Simulation summary

Compound & Space group & System & Method & Remark & Result \\
\hline
CdO4Zn3 & R3m, No. 160 & under biaxial strain of -2.4% in the (11-20) plane & r2SCAN & doubtful: two programs disagree under PBEsol & energy relative to the unstrained cell 8.362 meV/atom \\
AuInTi & F-43m, No. 216 & under biaxial strain of +1% in the (001) plane & PBEsol & - & energy relative to the unstrained cell 1.779 meV/atom; mean in-plane stress, positive in tension 1.474 GPa \\
Mg3O4Zn & Pmm2, No. 25 & biaxially strained by +3% in the (001) plane, cell otherwise fixed & r2SCAN & - & energy relative to the unstrained cell 18.00 meV/atom; mean in-plane stress, positive in tension 8.465 GPa \\
K2ThBr6 & P-31m & +2% uniaxial strain along [11-20], other dimensions held & r2SCAN+D3(BJ) & - & energy relative to the unstrained cell 0.942 meV/atom; uniaxial stress, positive in tension 0.371 GPa \\
paratellurite (O2Te) & - & [100] axis strained uniaxially by +1.2% & MACE-MPA-0 (machine-learned potential) & - & energy relative to the unstrained cell 0.184 meV/atom; uniaxial stress, positive in tension 0.310 GPa \\
BaMg5P4 & P-3m1 & +0.75% uniaxial strain along [1-100] & r2SCAN & - & energy relative to the unstrained cell 0.272 meV/atom; uniaxial stress, positive in tension 0.522 GPa \\
NiAs-type MgTe & - & under biaxial strain of +3% in the (11-20) plane & MACE-MPA-0 (machine-learned potential) & - & energy relative to the unstrained cell 12.66 meV/atom; mean in-plane stress, positive in tension 2.401 GPa \\
chalcopyrite CuGaSe2 & - & [100] axis strained uniaxially by -0.8% & r2SCAN+D3(BJ)-ATM & - & energy relative to the unstrained cell 0.238 meV/atom; uniaxial stress, positive in tension -0.439 GPa \\
MgZn2S3 & I-4m2 & +1.5% shear strain between [001] and [110] & PBEsol & - & energy relative to the unstrained cell 0.507 meV/atom; shear stress 0.532 GPa \\
pyrite-type MgO2 & - & biaxially strained by -1.5% in the (001) plane, cell otherwise fixed & r2SCAN & - & energy relative to the unstrained cell 4.806 meV/atom; mean in-plane stress, positive in tension -5.657 GPa \\
GeC & R-3m & -1% biaxial strain in the (0001) plane & GFN1-xTB (tight binding) & - & energy relative to the unstrained cell 2.799 meV/atom; mean in-plane stress, positive in tension -3.545 GPa \\
CdSe3TeZn3 & P3m1, No. 156 & [11-20] axis strained uniaxially by +1.5% & optPBE-vdW & - & energy relative to the unstrained cell 0.748 meV/atom; uniaxial stress, positive in tension 0.688 GPa \\
Li2SiSrTe4 & I-42m, No. 121 & biaxially strained by +2.4% in the (001) plane, cell otherwise fixed & PBEsol & - & energy relative to the unstrained cell 7.173 meV/atom; mean in-plane stress, positive in tension 1.542 GPa \\
NaRbS2Zn & C2/c, No. 15 & applied [010]–[100] shear of +5.4% & PET-OMat-S+D3(BJ) (machine-learned potential) & - & energy relative to the unstrained cell 3.321 meV/atom; shear stress 0.786 GPa \\
In3GaN4 & I-42m & +3% biaxial strain in the (001) plane & PBEsol & - & energy relative to the unstrained cell 11.44 meV/atom; mean in-plane stress, positive in tension 4.152 GPa \\
ZnMoO4 & P21/c & -1.5% biaxial strain in the (001) plane, other dimensions held & r2SCAN & - & energy relative to the unstrained cell 0.662 meV/atom; mean in-plane stress, positive in tension -0.223 GPa \\